Computed values

Task: estimate the r2SCAN meta-GGA result for YVIr2Sb2 (Pmn21).
Answer: Y 4d orbital occupancy per atom 2.2, occupied Y 4d band centre relative to the VBM -2.46 eV, V 3d orbital occupancy per atom 3.8, occupied V 3d band centre relative to the VBM -1.94 eV, Ir 5d orbital occupancy per atom 8.1 and occupied Ir 5d band centre relative to the VBM -2.94 eV

Task: estimate the r2SCAN meta-GGA result for MgNb2Co2 (P4/mbm).
Answer: Nb 4d orbital occupancy per atom 4.6, occupied Nb 4d band center relative to the Fermi level -2.50 eV, Co 3d orbital occupancy per atom 7.8 and occupied Co 3d band center relative to the Fermi level -2.29 eV

Task: estimate the r2SCAN meta-GGA result for Fe2Pd8Bi (C2/m).
Answer: Bi 6p orbital occupancy per atom 3.1 and occupied Bi 6p band center relative to the Fermi level -4.29 eV

Q: What does r2SCAN meta-GGA give for TiFeSi2 (Pbam)?
A: The Ti 3d orbital occupancy per atom is 3.1, the occupied Ti 3d band center relative to the Fermi level is -2.26 eV, the Fe 3d orbital occupancy per atom is 7.0, the occupied Fe 3d band center relative to the Fermi level is -2.58 eV, the Si 3p orbital occupancy per atom is 2.9 and the occupied Si 3p band center relative to the Fermi level is -4.34 eV.

Q: What does r2SCAN meta-GGA give for CeOsP2 (R-3m)?
A: The Ce 5d orbital occupancy per atom is 2.5, the Ce 4f orbital occupancy per atom is 1.1, the occupied Ce 4f band centre relative to the VBM is -0.96 eV, the Os 5d orbital occupancy per atom is 7.1, the occupied Os 5d band centre relative to the VBM is -2.83 eV and the P 3p orbital occupancy per atom is 3.4.

Q: What does r2SCAN meta-GGA give for Pd2AgAl3 (P4/mmm)?
A: The Pd 4d orbital occupancy per atom is 9.4, the occupied Pd 4d band center relative to the Fermi level is -4.26 eV, the Ag 4d orbital occupancy per atom is 9.7, the occupied Ag 4d band center relative to the Fermi level is -6.19 eV, the Al 3p orbital occupancy per atom is 2.3 and the occupied Al 3p band center relative to the Fermi level is -4.37 eV.

Q: What does r2SCAN meta-GGA give for Pb2ZrTiO6 (R3)?
A: The Ti 3d orbital occupancy per atom is 2.0, the occupied Ti 3d band centre relative to the VBM is -3.24 eV, the O 2p orbital occupancy per atom is 4.9 and the occupied O 2p band centre relative to the VBM is -2.38 eV.

Q: What does r2SCAN+U give for Ba3ZnFe2O9 (P-3m1)?
A: The Ba 5p orbital occupancy per atom is 5.9, the occupied Ba 5p band center relative to the Fermi level is -9.75 eV, the Zn 3d orbital occupancy per atom is 9.8, the occupied Zn 3d band center relative to the Fermi level is -5.41 eV, the Fe 3d orbital occupancy per atom is 5.7 and the occupied Fe 3d band center relative to the Fermi level is -5.41 eV.

Q: What does r2SCAN meta-GGA give for Sc2MnIr3Si4 (P-4m2)?
A: The Sc 3d orbital occupancy per atom is 1.8, the occupied Sc 3d band center relative to the Fermi level is -2.21 eV, the Mn 3d orbital occupancy per atom is 5.7, the occupied Mn 3d band center relative to the Fermi level is -2.78 eV, the Ir 5d orbital occupancy per atom is 8.2 and the occupied Ir 5d band center relative to the Fermi level is -3.61 eV.

Q: What does r2SCAN meta-GGA give for DyAuSn (P63mc)?
A: The Dy 5d orbital occupancy per atom is 2.2, the occupied Dy 5d band center relative to the Fermi level is -3.19 eV, the Au 5d orbital occupancy per atom is 9.6, the occupied Au 5d band center relative to the Fermi level is -5.72 eV, the Sn 5s orbital occupancy per atom is 1.4 and the occupied Sn 5s band center relative to the Fermi level is -8.37 eV.

Q: What does r2SCAN meta-GGA give for Ba2InO3Br (P4/nmm)?
A: The O 2p orbital occupancy per atom is 5.2, the occupied O 2p band centre relative to the VBM is -1.35 eV, the Br 4p orbital occupancy per atom is 5.7 and the occupied Br 4p band centre relative to the VBM is -2.03 eV.

Q: What does r2SCAN+rVV10 give for Y6GaSb2 (P-62m)?
A: The Y 4d orbital occupancy per atom is 2.1, the occupied Y 4d band center relative to the Fermi level is -1.92 eV, the Ga 4s orbital occupancy per atom is 1.1, the occupied Ga 4s band center relative to the Fermi level is -6.50 eV, the Ga 4p orbital occupancy per atom is 2.6 and the occupied Ga 4p band center relative to the Fermi level is -1.75 eV.

Task: estimate the r2SCAN meta-GGA result for In (R-3m).
Answer: In 5s orbital occupancy per atom 1.2, occupied In 5s band center relative to the Fermi level -4.97 eV, In 5p orbital occupancy per atom 1.8 and occupied In 5p band center relative to the Fermi level -3.30 eV

Q: What does r2SCAN meta-GGA give for Sr2PdTiO6 (I4/m)?
A: The Pd 4d orbital occupancy per atom is 7.8, the occupied Pd 4d band centre relative to the VBM is -4.09 eV, the Ti 3d orbital occupancy per atom is 2.0, the occupied Ti 3d band centre relative to the VBM is -3.50 eV, the O 2p orbital occupancy per atom is 5.0 and the occupied O 2p band centre relative to the VBM is -2.48 eV.

Q: What does r2SCAN+rVV10 give for Tl3Bi2PuS6 (C2/m)?
A: The Pu 6d orbital occupancy per atom is 2.0, the Pu 5f orbital occupancy per atom is 5.3, the occupied Pu 5f band centre relative to the VBM is -0.55 eV, the S 3p orbital occupancy per atom is 4.6 and the occupied S 3p band centre relative to the VBM is -2.89 eV.

Q: What does r2SCAN meta-GGA give for MgCrPd6 (P4/mmm)?
A: The Cr 3d orbital occupancy per atom is 4.8, the occupied Cr 3d band center relative to the Fermi level is -1.87 eV, the Pd 4d orbital occupancy per atom is 9.4 and the occupied Pd 4d band center relative to the Fermi level is -2.70 eV.